Simulation summary

At the WC level, indium rhodium fluoride (InRhF6) (R-3) (remark: doubtful: it includes the strain energy of another functional's geometry) shows a formation energy of -1.93 eV/atom.